r2SCAN run on SnGe3O8 (Cmmm) finished: density = 6.44 g/cm³, energy above competing phases = 38 meV/atom, cohesive energy = 4.93 eV/atom